1. clean a-Al$_2$O$_3$ slab, surface Al atom (bonded to 5 O, and to N of the adsorbate; 0.9 Å below the adsorbate-free surface's top heavy atom) beside reacted SiMe3(NMe2) (split into C4H12NSi (on Al and O) and CH3 (on Al)), coverage 0.90 × 10¹⁴ cm⁻²: r2SCAN ΔSCF on r2SCAN+rVV10 geometries (remark: its lab check passed, but had no case like this; one small patch, and a learned potential made the glass; its calibration, in a metal, may not carry over; other products may be lower) BE(Al 2p3/2) relative to E$_{vac}$ of the surface prior to adsorption (single-line experimental calibration) 80.23 eV
2. AlN(0001) with 3/4 ML of F (1 ML = one per top-layer Al atom), surface Al atom (bonded to 3 N, and to N of the adsorbate; 1.7 Å below the adsorbate-free surface's top heavy atom) beside intact adsorbed HNMe2, coverage 1.00 × 10¹⁴ cm⁻²: HSE06 ΔSCF on r2SCAN+rVV10 geometries (remark: its lab check passed, but had no case like this; the slab has an unscreened polarization field; the slab's own field lowers the top's lines by roughly 0.55 eV against the substrate's; its calibration, in a metal, may not carry over; a bond of the surface opens) BE(Al 2p3/2) relative to E$_{vac}$ of the surface prior to adsorption (single-line experimental calibration) 80.16 eV
3. Ru(0001), with a quarter layer of O in hcp hollows (2×2), Al atom (bonded to C and 2 Cl, and to O of the surface) of intact adsorbed AlMeCl2, coverage 0.99 per nm²: RPBE ΔSCF on r2SCAN+rVV10 geometries (remark: its lab check passed, but had no case like this; its calibration, in a metal, may not carry over) E$_B$(Al 2p3/2) (E$_F$ = 0, calibrated to one experimental line) 74.15 eV
4. clean Al(111), surface Al atom (bonded to H and 9 Al; 0.2 Å above the adsorbate-free surface's top heavy atom) beside the adsorbed product of the step NH2* → NH* + H* (earlier: NH2 is adsorbed alone), coverage 0.91 × 10¹⁴ cm⁻²: RPBE ΔSCF on r2SCAN+rVV10 geometries (remark: its lab check passed, but had no case like this; the product may have lower forms) E$_B$(Al 2p3/2) (E$_F$ = 0, calibrated to one experimental line) 72.48 eV, ΔBE(Al 2p3/2) vs. the substrate peak -0.17 eV